| Crystal | Symmetry | System | Functional | Remark | Volume [Å³/atom] |
|---|---|---|---|---|---|
| SnSi7C2 | Cm | - | MACE-MPA-0 (machine-learned potential) | - | 17.3 |
| monoclinic TiWAl6 | C2/m | under uniaxial strain of +1% in the [100] direction | EAM (force field) | doubtful: it relaxed to a cell whose proportions differ from the given one's by over 8% | 16.9 |
| Bi2Ge2O7 | Fd-3m | -1.2% uniaxial strain along [001] | r²SCAN | - | 11.9 |
| cubic Mg3CdIr4Rh4Al4 | P-43m | - | r²SCAN | - | 14.1 |